Simulation summary

dissociative (e,2e) reaction of gas-phase CrOF4 leading to neutral CrF4 and the O⁺ ion / PBE0-D3(BJ)//ωB97X-D3(BJ) (remark: not checked against measurements) / thermochemical onset at 0 K: 15.14 eV